Calculated properties

1. NaRb2SbCl6 (I4/m, tetragonal): r2SCAN+rVV10 mass per unit volume 3.02 g/cm^3, atomization energy per atom 3.16 eV/atom
2. TaHf3C4 (Pm-3m, cubic): r2SCAN mass per unit volume 13.13 g/cm^3, atomization energy per atom 8.19 eV/atom, total DOS at the Fermi energy 0.18 per eV per atom
3. SrBe(CO3)2 (C2): r2SCAN+rVV10 mass per unit volume 3.37 g/cm^3, energy relative to competing phases 32 meV per atom, atomization energy per atom 6.10 eV/atom
4. Ir2NaSi2 (I4/mmm, tetragonal): r2SCAN mass per unit volume 9.46 g/cm^3, total DOS at the Fermi energy 0.447 per eV per atom
5. LiSm(CO3)2 (R-3): r2SCAN mass per unit volume 4.21 g/cm^3, energy relative to competing phases 57 meV per atom
6. AlSc3H (Pm-3m, cubic): r2SCAN mass per unit volume 3.10 g/cm^3, energy relative to competing phases 68 meV per atom, atomization energy per atom 3.99 eV/atom, total DOS at the Fermi energy 0.60 per eV per atom
7. ZrCl4 (zirconium chloride) (P21/c, monoclinic): r2SCAN+D4 mass per unit volume 2.89 g/cm^3, energy relative to competing phases 75 meV per atom; vs expt.: ZrCl4 (monoclinic, P2/c): density 2.803 g/cm³ (288 K)
8. ScBC (P63/mmc, hexagonal): r2SCAN mass per unit volume 4.20 g/cm^3, atomization energy per atom 6.60 eV/atom, total DOS at the Fermi energy 0.116 per eV per atom
9. HAsO2 (metaarsenious acid) (Pc, monoclinic): r2SCAN mass per unit volume 3.33 g/cm^3, energy relative to competing phases 28 meV per atom, atomization energy per atom 3.88 eV/atom
10. YSBr (Pmmn): r2SCAN+rVV10 mass per unit volume 3.82 g/cm^3, energy relative to competing phases -9 meV per atom, atomization energy per atom 5.27 eV/atom; vs expt.: density 3.79 g/cm³ (FeOCl type, X-ray density)
11. CuMgP (Pnma, orthorhombic): r2SCAN+rVV10 mass per unit volume 4.52 g/cm^3, atomization energy per atom 3.68 eV/atom
12. ZrIn2Br3Cl3 (P1, triclinic): r2SCAN+rVV10 mass per unit volume 4.15 g/cm^3, atomization energy per atom 3.65 eV/atom
13. K2SnO3 (potassium metastannate) (Pnma, orthorhombic): r2SCAN mass per unit volume 3.88 g/cm^3, energy relative to competing phases -22 meV per atom, atomization energy per atom 4.03 eV/atom; vs expt.: density 3.83 g/cm³ (X-ray density, X-ray diffraction)
14. Cu2SrBaSi2 (P-3m1, trigonal): r2SCAN mass per unit volume 4.74 g/cm^3, energy relative to competing phases 56 meV per atom, atomization energy per atom 3.83 eV/atom, total DOS at the Fermi energy 0.79 per eV per atom
15. Sr4CdGe3 (Pmm2): r2SCAN mass per unit volume 4.62 g/cm^3, energy relative to competing phases 35 meV per atom, atomization energy per atom 3.10 eV/atom, total DOS at the Fermi energy 0.33 per eV per atom
16. PtSrGe (I41md, tetragonal): r2SCAN mass per unit volume 8.28 g/cm^3, atomization energy per atom 4.73 eV/atom, total DOS at the Fermi energy 0.373 per eV per atom